Computed values

Crystal & Space group & Case & Theory & Remark & Result \\
\hline
CoInTeO$_6$ & No. 149 & holes in the valence band & HSE06 with spin–orbit coupling & - & Seebeck coefficient α for a doping density of 1e+18/cm³ at 300 K 730 μV/K; Seebeck coefficient α for a doping density of 1e+19/cm³ at 300 K 531 μV/K; Seebeck coefficient α for a doping density of 1e+20/cm³ at 300 K 336 μV/K; Seebeck coefficient α for a doping density of 1e+21/cm³ at 300 K 163 μV/K \\
Lu3BC3 & Cmcm & electrons & r2SCAN with spin–orbit coupling & The undoped crystal's own electrons and holes change the coefficient by 10 μV/K or more up to 10²¹ per cm³ at 300 K, up to 10²¹ at 600 K and up to 10²¹ at 900 K, and the second set's often at heavier doping and lower temperature too. Those values hang on the overlap, and on giving electrons and holes the same relaxation time. r2SCAN can close a real gap & Seebeck coefficient α for a doping density of 1e+19/cm³ at 300 K -4 μV/K \\
BeS & No. 186 & holes in the valence band & HSE06 with spin–orbit coupling & - & Seebeck coefficient α for a doping density of 1e+18/cm³ at 300 K 517 μV/K; Seebeck coefficient α for a doping density of 1e+19/cm³ at 300 K 322 μV/K; Seebeck coefficient α for a doping density of 1e+20/cm³ at 300 K 157 μV/K; Seebeck coefficient α for a doping density of 1e+21/cm³ at 300 K 65 μV/K \\
MgTiSiO$_5$ & No. 9 & electron carriers & HSE06 with spin–orbit coupling & - & Seebeck coefficient α for a doping density of 1e+18/cm³ at 300 K -682 μV/K; Seebeck coefficient α for a doping density of 1e+19/cm³ at 300 K -484 μV/K; Seebeck coefficient α for a doping density of 1e+20/cm³ at 300 K -291 μV/K; Seebeck coefficient α for a doping density of 1e+21/cm³ at 300 K -128 μV/K \\